First-principles data

With DFT-r2SCAN, we obtain for C1 Ge1 Si1 Sn1 [#25] (remark: doubtful: it includes the strain energy of another functional's geometry) an energy of mixing from SnSiGe2 and SnSiC2 in the P-4m2 structure of 261.9 meV/atom.